Simulation summary

Within DFT-PBEsol, P42/nmc-phase HfO2 whose cation sites are 6.25% Dy and whose O sites are 1.56% vacant, the vacancies compensating the dopant (fully relaxed, single Hf30Dy2O63 SQS) (remark: the same calculation in r2SCAN+rVV10 missed its lab check; linear only in small fields) is found to have an orientationally averaged static dielectric constant, clamped cell of 60.8, a smallest principal component of the clamped static dielectric tensor of 21.5, an intermediate principal clamped static permittivity ε^S of 76.9 and a largest principal static dielectric constant at fixed strain of 83.9.

Within optB88-vdW on rev-vdW-DF2 geometries, an ordered monolayer of the phosphonic acid C18H39O3P (R-PO(OH)2 → RPO3H* + H*, R = octadecyl, H* on a surface anion) on unmodified Cu2O (111) surface (remark: this kind of calculation missed its lab check; a non-stoichiometric surface may be more stable; at one density or more, not every molecule is bonded to the surface; at one density or more, protons moved, so the layer isn't quite the equation's product; at one density or more, includes a rearrangement of the surface) is found to have a packing density with the lower energy per molecule (3.23 vs. 4.84) of 3.23 molecules/nm².

A Ga atom (neighbours O at 1.86, 1.86, 2.10 and 2.12 Å; H at 1.61 Å; nearest metal Zn at 3.09 Å; 1.5 Å from the defect) at an O vacancy holding one H (charge +1; as H on metal; the missing O was bonded to 1 In and 2 Ga; nearest metals Ga at 1.5 Å, Ga at 2.0 Å, In at 2.5 Å, In at 3.2 Å and Ga at 3.6 Å) in InGaZnO4 quenched into the amorphous state at 3 K ps⁻¹ was studied in LAK on r2SCAN geometries (remark: such values missed their lab check; a learned potential made the glass; includes a lasting rearrangement of the glass), where its C_Q (e²qQ/h) of ⁷¹Ga equals 19.1 MHz and its electric-field-gradient (EFG) asymmetry η equals 0.46.

SiClF* → SiF* + Cl* on the Si-terminated (10-11) surface of hexagonal MoSi2 was studied in optB88-vdW//rev-vdW-DF2 (remark: not checked against measurements), where its reaction energy with each species adsorbed separately equals -0.24 eV.

Within r2SCAN-D4/SMD//B3LYP-D4 with 12 explicit outer waters, the aqueous half-reaction [Ni(H2O)6]³⁺ + e⁻ ⇌ [Ni(H2O)6]²⁺ (remark: the method's mean absolute error on like measurements is 0.30 V) is found to have an E° vs SHE of 1.96 V.

The band of the antisymmetric deformation of SiH3 bonded to Si (mixed with the scissor of SiH2 bonded to two Si; 3 modes per cell) at the reacting site after the step Si2H6(g) → Si2H5* + H* (at the two atoms of one dimer (bare Si and bare Si)) on clean Si0.25Ge0.75(001)-2×1 (2.5 nm² cell) was studied in rev-vdW-DF2 (remark: not checked against measurements; the product may have lower forms), where its IR intensity per cell with the field normal to the surface equals 59 km/mol.

perovskite CaTiO3 with 7 Sn for Ti in 8 formula units (one quasi-random cell, stress-free, space group P-1, pseudocubic axes a ≤ b ≤ c) was studied in DFT (LDA) (remark: the same calculation in r2SCAN+rVV10 missed its lab check), where its ω_soft (E ∥ a) equals 112 cm-1, its wavenumber of the soft transverse optical phonon polarised along b equals 298 cm-1, its soft TO mode frequency for E ∥ c equals 298 cm-1, its relative contribution of the soft mode to the lattice dielectric constant along a equals 0.33, its fractional soft-mode contribution to ε_ion along b equals 0.20 and its fraction of the c-axis ionic permittivity due to the soft mode equals 0.17.

the first transition state in the aqueous cleavage of the Si-H bond of Si(SiH3)3-H (a cluster model of silicon) by OH⁻ with N(CH3)4⁺ (3 further explicit waters, etchant at 1 mol/L, its parts already together, associative path; at this point: Si-O forms) was studied in ωB97M-V/SMD//B3LYP-D4, where its Si-H WBO (bond to leaving group) equals 0.92, its net atomic charge of the silicon centre from intrinsic atomic orbitals equals 0.17 e, its intrinsic atomic orbital (IAO) charge of the departing hydrogen equals -0.13 e and its Wiberg bond order of the Si–O bond being formed equals 0.16.

Within DFT-PBEsol, the band of the N-C stretch of CH2 bonded to C and N (mixed with the N-C stretch of CH3 bonded to N; skeletal bend at Hf bonded to three N and Si; the higher in wavenumber of 2 such; 3 modes per cell) at the reacting site after the step Si-H* + Hf(NEtMe)4 → Si-Hf(NEtMe)3* + HNEtMe on H-terminated Si(100)-(2×1) (one H per dimer atom) (supercell cross-section 1.2 nm²) (remark: the product may have lower forms) is found to have a harmonic freq. (intensity-weighted avg.) of 1163 cm-1.

A surface Al atom (bonded to 6 Ni and 2 Al, and to O of the adsorbate; 0.2 Å above the adsorbate-free surface's top heavy atom) beside intact adsorbed EtCOOH on bare NiAl(110) (coverage 1.08 per nm²) was studied in r2SCAN ΔSCF on r2SCAN+rVV10 geometries (remark: its lab check passed, but had no case like this), where its Al 2p3/2 binding energy shift relative to the substrate peak equals 0.50 eV, its Al 2p3/2 initial-state shift vs. the substrate line equals 0.56 eV and its Al 2p3/2 core-level shift from the substrate line (final-state part only) equals -0.06 eV.

The reaction [C4H9N]H* + RuO4 → [C4H9N]ORuO2(OH)* at a full inhibitor layer of butylamine (bound by BuNH2 → C4H10N* + ½ H2; 6.1 per nm²) on clean (111) facet of Cu (simulation cell cross-section 1.48 nm²) was studied in r2SCAN+rVV10 (remark: not checked against measurements; an unconfirmed saddle; the adsorbed precursor is ionized, so this holds only at about one per cell), where its transition-state energy relative to the adsorbed state equals 1.31 eV.

Al replacing Si in the W(110) / a-SiO2 / W(110) stack with 1.8 O atoms per nm² in excess (amorphous SiO2 region, 3.0 Å away from the last atomic plane of the electrode at interface 1, bonded to 4×O, 8.8×10¹³ cm⁻²) was studied in DFT (r2SCAN) (remark: one site in one model; includes another atom's leaving its site; includes a wider rearrangement of the stack; not checked against measurements), where its formation energy at the electrode's Fermi level (against fcc Al and Si) equals -2.13 eV.

Within DFT-PBEsol, Ti,C-codoped wurtzite Al0.67Sc0.33N with 8.33% of the cation sites occupied by Ti and 8.33% of the anion sites by C (σ = 0, monodomain, single SQS configuration, Al28Sc16Ti4C4N44) (remark: not checked against measurements) is found to have a stiffness tensor element c11 of 288 GPa, a stiffness tensor element c12 of 157 GPa, a stiffness tensor element c13 of 135 GPa, a stiffness tensor element c33 of 158 GPa and a stiffness tensor element c44 of 104 GPa.

Within PBEsol on r2SCAN+rVV10 geometries, perovskite SrTiO3 with 1 La for Sr and 1 Al for Ti in 4 formula units (lowest arrangement found, (001) film clamped to the lattice of SrVO3, space group P2, pseudocubic axes a ≤ b) (remark: this method missed its lab check; for one orientation of the dopants) is found to have an optical relative permittivity parallel to a of 5.67, an ion-clamped dielectric constant along b of 5.80 and an optical dielectric constant along the c axis of 5.69.

Within transition-state theory on optB88-vdW//r2SCAN+rVV10, PCl3 adsorbed on amorphous Si2N2O (1.7 NH2/nm², 3.4 OH/nm², 3.4 NH/nm²) (1.18 nm² surface unit cell, gas-phase pressure of 10 Pa) (remark: not checked against measurements; one patch of a glass that a learned potential made; the slab has a lower form) is found to have a common logarithm of the fraction of sites occupied by the intact molecule at equilibrium at 250 °C, disregarding reactions of -6.5.

Within scalar-relativistic r2SCAN, an isolated system of one neutral argon atom and one neutral barium atom (lowest state found, a positive value means Ba is the positive end of the dipole) is found to have a dipole moment function μ(R) at R = 2 Å of -0.26 D, a dipole moment function μ(R) at R = 2.2 Å of -0.78 D, a dipole moment function μ(R) at R = 2.4 Å of -1.33 D, a dipole moment function μ(R) at R = 2.6 Å of -1.78 D, a dipole moment function μ(R) at R = 2.8 Å of -2.06 D and a dipole moment function μ(R) at R = 3 Å of -2.17 D.